PBEsol on HSE06 geometries run on ferroelectric orthorhombic hafnium dioxide, Sr(Hf)–Sr(Hf), charge 0, spin 1, about C1 symmetry, nucleus: Hf with 7 O at 2.02 to 2.27 Å, 4.01 Å from the atom with the most spin (remark: the electron may be partly the host's own) finished: Voronoi spin population of the atom = 0.011 electrons